DFT results

A H interstitial defect paired with substitutional B on the Be site in wurtzite beryllium oxide (charge 0, Cs symmetry, local vibrational mode: the 3rd highest of 3, a bend or wag of H across its bond to B) was studied in r2SCAN, where its share of the mode's kinetic energy (on the defect's H) equals 0.95, its share of the mode's kinetic energy (on an O 1.51 Å from the defect's B) equals 0.03 and its angle of the motion from the c axis (for the defect's H) equals 20 degrees.